Calculated properties

[rev-vdW-DF2] a 2-atom Mo cluster on monolayer WSe2, unreacted with the surface (remark: the same calculation in r2SCAN+rVV10 missed its lab check; rests on an intact structure that is metastable against reacting with the surface): energy of the heaped or upright form less the flat-lying form = 0.18 eV
[LAK on r²SCAN geometries] amorphous oxide with a metal composition of In:Ga:Zn = 1:2:1, Ga atom (bonded to 4 O; to 5 O without the defect; 3.72 Å from the defect) at interstitial H (charge +1; as a hydroxyl; nearest metals Zn at 2.5 Å, Zn at 2.5 Å, Zn at 2.5 Å, Ga at 3.2 Å and Ga at 3.2 Å) (remark: such values missed their lab check; a learned potential made the glass): quadrupole coupling C_Q of ⁷¹Ga = 26.0 MHz
[harmonic transition-state theory on RPBE//rev-vdW-DF2] the reaction RuCl* → Ru* + Cl* on Ru(0001) precovered with 11.8 O per nm², 1.02 nm² cell (remark: the layer rearranges into a higher form than its reference, and a lower one may exist; no saddle, and the path may rise further): log10 of the forward rate constant in s⁻¹ (200 °C) = 1.4, log10 of the forward rate constant in s⁻¹ (300 °C) = 3.3, log10 of the forward rate constant in s⁻¹ (400 °C) = 4.6, log10 of the backward rate constant in s⁻¹ (300 °C, per site at unit coverages) = 11.3
[PW6B95-D3(BJ)//ωB97X-D3(BJ)] TiCl4 + SiH4 → Ti(SiH3)Cl3 + HCl (silylation, gas phase) (remark: not checked against measurements): activation enthalpy at 298 K (from separated reactants, singlet path) = 182.2 kJ/mol